Simulation summary

## CaAu2 in Imma
r²SCAN+rVV10, from the optical spectrum results
plasma energy of the free electrons: 5.37 eV

## MoNi8 in I4/mmm
r²SCAN+rVV10, from the optical spectrum results
plasma energy of the free electrons: 3.87 eV